{"formula": "In5N2As3", "sg": "Imm2", "xc": "r2SCAN", "formation energy [eV per atom]": -0.1}
{"formula": "W4Ta", "sg": "I4/mmm", "xc": "vdW-DF-cx", "remark": "doubtful: it includes the strain energy of another functional's geometry", "formation energy [eV per atom]": -0.1}
{"formula": "YKO2", "sg": "P63/mmc", "xc": "PBEsol", "formation energy [eV per atom]": -2.8}
{"formula": "Sc2Rb2F4Br3Cl", "sg": "I4mm", "xc": "HSE06", "formation energy [eV per atom]": -3.0}
{"formula": "MoB3", "sg": "R-3m", "xc": "vdW-DF3-opt2", "formation energy [eV per atom]": -0.3}
{"formula": "MgCa2Ba", "sg": "P4/mmm", "xc": "LDA", "formation energy [eV per atom]": 0.0}
{"formula": "RbNa2PS4", "sg": "I-42m", "xc": "LDA", "remark": "doubtful: it includes the strain energy of another functional's geometry", "formation energy [eV per atom]": -1.0}
{"formula": "PbMgSSe", "sg": "R3m", "xc": "r2SCAN", "formation energy [eV per atom]": -1.1}
{"formula": "Mg2InNbO6", "sg": "R3", "xc": "r2SCAN", "formation energy [eV per atom]": -2.7}
{"formula": "Ge4TeSeS4", "sg": "P1", "xc": "PET-MAD-S 1.6 (machine-learned potential)", "remark": "doubtful: it relaxed to a cell whose proportions differ from the given one's by over 8%", "formation energy [eV per atom]": -0.2}
{"formula": "NaCsS", "sg": "P42/mmc", "xc": "LDA", "formation energy [eV per atom]": -1.0}
{"formula": "PtRuHfMg", "sg": "F-43m", "xc": "PBEsol", "formation energy [eV per atom]": -0.7}